- non-crystalline In-Ga oxide of metal composition In:Ga = 1:2, Ga atom (bonded to 5 O; 3.72 Å from the defect) at an O vacancy holding two H (charge +2; as one H on metal and a hydroxyl; the missing O was bonded to 1 In and 2 Ga; nearest metals Ga at 1.8 Å, In at 2.1 Å, Ga at 2.2 Å, In at 3.3 Å and Ga at 3.6 Å): LAK on r2SCAN geometries (remark: such values missed their lab check; a learned potential made the glass; the structure isn't a minimum in HSE06) quadrupole coupling C_Q of ⁷¹Ga 11.0 MHz
- gaseous Ru(iPrCp), name: (isopropylcyclopentadienyl)ruthenium: r2SCAN-D4//ωB97X-D3(BJ) (remark: not checked against measurements) adiabatic ionization energy 5.47 eV, vertical electron affinity 0.61 eV
- SiH4 adsorbed on a bare amorphous HfO2 slab, molecular adsorbate, areal density 0.84 nm⁻²: RPBE-D3//r2SCAN+rVV10 (remark: not checked against measurements; one small patch, and a learned potential made the glass; at best metastable, as a reacted form is lower in r2SCAN+rVV10) adsorption energy (negative if bound) -0.40 eV
- the gas-phase dissociation Zn(OAc)2⁺ (rearranged) → Zn(OAc)⁺ + OAc: ωB97M-V//ωB97X-D3(BJ) (remark: not checked against measurements) dissociation energy at 0 K 2.55 eV
- low-density a-InGaZnO4 (ρ = 5.53 g/cm³), O atom (bonded to 3 In and 1 Zn; 3.33 Å from the defect) at interstitial H (charge -1; as H on metal; nearest metals In at 1.8 Å, In at 2.0 Å, In at 3.3 Å, Zn at 3.4 Å and Ga at 3.4 Å): LAK on r2SCAN geometries (remark: such values missed their lab check; a learned potential made the glass; usually not the lowest form at this charge) quadrupole coupling C_Q of ¹⁷O 3.50 MHz
- Mo_6 cluster on monolayer MoTe2, minimum-energy configuration found, non-reacted with the surface: rev-vdW-DF2 (remark: the same calculation in r2SCAN+rVV10 missed its lab check; an atom lies within the surface; includes the cost of raising sunken adatoms to the surface; rests on an intact structure that is metastable against reacting with the surface) binding energy per atom against isolated adatoms (positive if bound) 0.22 eV, energy to detach one atom as an isolated adatom 1.26 eV
- Pd grain-boundary diffusion in fcc Au along the Σ5 (310)[001] symmetric tilt boundary: RPBE (remark: the same calculation in r2SCAN missed its lab check; may depend on the cell's width) energy of the Pd interstitial or interstitialcy above the most stable state of Pd there 0.60 eV
- beta-Si3N4, H–vacancy complex (H_{i}–v_{N}), charge -3, Cs symmetry, local vibrational mode: the highest of 2, mainly a stretch of Si-H: r2SCAN meta-GGA isotope shift of the harmonic wavenumber (D in place of the defect's H) -499.7 cm-1, harmonic H/D wavenumber ratio (D in place of the defect's H) 1.394, isotope shift of the harmonic wavenumber (³⁰Si in place of ²⁸Si at a Si 1.56 Å from the defect's H) -1.3 cm-1
- gas-phase reaction GaH2(NMe2) → GaH3 + MeN=CH2: PBE0-D3(BJ) (remark: not checked against measurements) reaction enthalpy at 298 K 156.4 kJ/mol, reaction entropy at 298 K and 1 bar 155 J/(mol K)
- the gas-phase dissociative electron attachment e⁻ + AsOF → AsF + O⁻: CCSD(T)//ωB97X-D3(BJ) (remark: not checked against measurements) thermochemical threshold energy at 0 K 4.18 eV
- c-Si, substitutional Te atom (Te_{Si}), spin magnetic moments of 1 and 0 μB in charge states +1 and 0, respectively: HSE06 hybrid DFT (remark: from an extrapolated curve; such barriers missed their lab check, and real ones can be far lower) classical capture barrier from the configuration-coordinate curves (electron capture at charge +1) 0.37 eV
- Mo3Al (space group Pm-3n), complex of one Mo atom on an Al site and one Al vacancy: RPBE + transition-state theory with r2SCAN vibrations (remark: the same calculation in r2SCAN missed its lab check on diffusion in compounds) log10 of the defect's own diffusion coefficient in cm²/s at 300 °C -30.6
- the aqueous oxidation of the Si-Si bond of SiH2(SiH3)-SiH3 (a cluster model of silicon) by H2O2 with HF, 3 further explicit waters, etchant at 1 mol/L, its parts already together, one-step oxidation: LC-ωPBE-D3(BJ)/SMD//B3LYP-D4 (remark: this method missed its lab check) Gibbs energy barrier at 25 °C (largest rise from the reactants or any minimum reached first) 151.1 kJ/mol, log10 of the Eyring rate per bond in s⁻¹ (25 °C, 1 mol/L of preassociated etchant) -13.7
- alpha-quartz SiO2, Cu–Al complex (Cu_{i}–Al_{Si}), charge -1, spin 1/2, about C2 symmetry, nucleus: O with 2 Si at 1.61 to 1.62 Å, 3.36 Å from the atom with the most spin, mean of 2 alike: HSE06 hybrid DFT (remark: this charge is never the stable one) net p spin on the atom (in its PAW sphere) 0.002 electrons
- aqueous half-reaction [RuF2(H2O)4]²⁺ + e⁻ ⇌ [RuF2(H2O)4]⁺: ωB97M-V/SMD//B3LYP-D4 with 12 explicit outer waters (remark: the method's mean absolute error on like measurements is 0.19 V; a structure keeps a stray imaginary mode) standard reduction potential vs SHE 1.48 V
- Li2PtIn (space group F-43m): RPBE lattice constant a 6.4487 Å
- an interstitial O2 molecule in amorphous In-Ga-Zn oxide (In:Ga:Zn = 2:3:1), at a site beside a void where it rests at charge 0 as a triplet O2 molecule, with O bonded to no metal, and O bonded to no metal: HISS (remark: a learned potential made the glass; not checked against measurements, and a related check on crystals missed; one site in one model) effective correlation energy U 0.20 eV
- gaseous GaMe2(CF3)⁺, doublet, cation of: dimethyl(trifluoromethyl)gallium: ωB97X-D3(BJ) zero-point energy 2.340 eV
- GeO⁺ formation from gas-phase GeO2 (e⁻ + GeO2 → GeO⁺ + O + 2e⁻): PBE0-D3(BJ)//ωB97X-D3(BJ) (remark: not checked against measurements) thermochemical threshold energy at 0 K 13.61 eV
- HfNiAl (space group P-62m), r2SCAN-optimized geometry: LAK product ρλ of resistivity and mean free path (constant mean free path, along a) 103 ×10⁻¹⁶ Ω m², product ρλ of resistivity and mean free path (constant mean free path, along c) 8.75 ×10⁻¹⁶ Ω m², product ρλ of resistivity and mean free path (constant mean free path, from the conductivity's mean over directions) 22.4 ×10⁻¹⁶ Ω m²
- gas-phase dissociation Ni(CO)3(PMe3) → Ni(CO)3 + PMe3: PBE0-D3(BJ)//ωB97X-D3(BJ) (remark: not checked against measurements) bond dissociation energy at 0 K 1.46 eV
- pre-reactive complex of the abstraction MoO2Cl2 + SiCl3 → MoO2Cl + SiCl4 in the gas phase, 2S+1 = 2: ωB97M-V//ωB97X-D3(BJ) (remark: not checked against measurements) enthalpy at 298 K relative to the separated reactants -10.4 kJ/mol
- amorphous mixed oxide of indium, gallium and zinc in the atomic proportions 2:1:1, Zn atom (bonded to 3 O; to 4 O without the defect; 3.18 Å from the defect) at an O vacancy (charge +2; the missing O was bonded to 2 In and 1 Ga; nearest metals In at 2.2 Å, Ga at 2.9 Å, Zn at 3.2 Å, In at 3.4 Å and Ga at 3.8 Å): LAK on r2SCAN geometries (remark: such values missed their lab check; a learned potential made the glass) quadrupole coupling C_Q of ⁶⁷Zn 51.0 MHz
- gaseous GeS2, name: germanium disulfide: r2SCAN-D4//ωB97X-D3(BJ) (remark: this method's mean absolute error is over its lab check's limit) vertical ionization energy 9.86 eV
- gaseous TaF4(OiPr), name: tetrafluoro(isopropoxo)tantalum: ωB97M-V//ωB97X-D3(BJ) (remark: not checked against measurements) vertical ionization energy 11.87 eV, adiabatic ionization energy 10.18 eV, adiabatic electron affinity 0.82 eV, anion vertical detachment energy 2.09 eV
- bare Rh(111) slab, C atom (bonded to 3 H and C; 6.5 Å above the adsorbate-free surface's top heavy atom) of intact adsorbed Si(OEt)4, θ = 1.01 nm⁻²: r2SCAN on r2SCAN+rVV10 geometries Bader charge of C (ground state) -0.01 e
- amorphous In-Ga-Zn oxide (In:Ga:Zn = 1:3:2), O atom (bonded to 1 Ga and 3 Zn; 3.56 Å from the defect) at an O vacancy (charge +2; the missing O was bonded to 2 In and 2 Zn; nearest metals In at 2.0 Å, In at 2.2 Å, Zn at 2.7 Å, Zn at 3.2 Å and Zn at 3.7 Å): LAK on r2SCAN geometries (remark: such values missed their lab check; a learned potential made the glass) quadrupole coupling C_Q of ¹⁷O 2.20 MHz
- S at the Σ11 (113)[1-10] symmetric tilt grain boundary in fcc Ir, substitutional at Ir site, 2.72 solute atoms/nm²: LAK + Landauer transport (remark: the same calculation in r2SCAN missed its lab check on pure metals' clean boundaries; may not be converged) specific resistance added to the clean boundary's 0.153 fΩ m², specific resistance 0.451 fΩ m², mean electron reflection probability 47.5 %, Landauer conductance per area 1.053 ×10¹⁵ S/m²
- MoP (space group P-6m2), H diffusing interstitially, rate-limiting transition state for 3D diffusion, H with 1 P and 2 Mo neighbors: r2SCAN meta-GGA vibrational energy ħω of H in the fixed host (lower of two modes across the path) 213 meV, vibrational energy ħω of H in the fixed host (higher of two modes across the path) 235 meV
- elementary step Al(CH3)2ClF* → Al(CH3)ClF* + CH3* on IrAl(110) with mixed Al/Ir termination: rev-vdW-DF2 (remark: the saddle has no imaginary mode on a rigid slab; the barrier may be too low, as DFT didn't follow the whole path) Al-C distance in the transition state (breaking bond) 2.69 Å, net Bader charge on the adsorbate in the transition state 0.11 e, zero-point correction to the forward barrier -0.02 eV
- hydroxylated bixbyite In2O3(111) surface with 3.4 bridging OH/nm², band of the bend of OH bonded to two In (one mode per cell) at the reacting site before the step O-H* + HfCl4 → O-HfCl3* + HCl, cell area 1.8 nm²: DFT (PBEsol) (remark: not checked against measurements) infrared intensity (per cell, field normal to the surface) 0.1 km/mol
- gas-phase dissociative electron attachment e⁻ + Ir(hfac)(CO) → Ir(CO)⁻ + hfac, hfac: hexafluoroacetylacetonato: B2GP-PLYP-D3(BJ)//ωB97X-D3(BJ) (remark: not checked against measurements) thermochemical threshold energy at 0 K 2.42 eV